DFT results

We ran r²SCAN+rVV10 with HSE06 band edges on fcc Al(100) on a cubic SrO(100) substrate (remark: this method failed a lab check: a barrier's change between two metals on one substrate) and found that its Ec − EF at the interface is 1.50 eV and its EF − Ev at the interface is 3.27 eV.

When Cu(110)/single-layer WSSe (S side down) is calculated with r²SCAN+rVV10 with HSE06 band edges (remark: this method failed a lab check: a barrier's change between two contacts, against spectra), the Ec − EF at the interface is 0.437 eV and the EF − Ev at the interface is 1.49 eV.

When the B2 TiTc(100)/hexagonal AuSn(10-11) interface is calculated with r²SCAN+rVV10, the interfacial work of separation is 3.86 J m⁻², the shortest distance across the interface is 2.69 angstrom and the contact potential difference is -0.126 eV.

When the fcc Cu(110)/α-Li3N(10-10) interface is calculated with r²SCAN+rVV10, the shortest distance across the interface is 2.19 angstrom and the interface dipole potential is 3.06 eV.

We ran r2SCAN on Li2SiS3 (Cmc21) and found that its r²SCAN adhesion energy per unit area on silver (001) is 0.25 J m⁻², its interfacial energy with Ag(001) (r2SCAN) is 1.03 J m⁻² and its wetting ratio with the silver (001) surface calculated using the r²SCAN meta-GGA is 0.13.

We ran r²SCAN+rVV10 on Ru(0001) on MgGa2O4(001) (spinel structure) (remark: this method failed a lab check: a work of adhesion's change between two substrates) and found that its interfacial work of separation is 1.31 J m⁻², its Wad (capped at 2γ_metal) is 1.31 J m⁻² and its θc is 127 degrees.

When the bcc W(110)/cubic BaSnO3(100) interface is calculated with r²SCAN+rVV10 (remark: this method failed a lab check: work of separation), the interfacial work of separation is 2.85 J m⁻².

We ran r²SCAN+rVV10 with HSE06 band edges on Cmce LaOS(110) on I-42d CuInSe2(103) and found that its valence-band offset (LaOS minus CuInSe2) is 0.0424 eV and its conduction-band offset (LaOS minus CuInSe2) is 1.81 eV.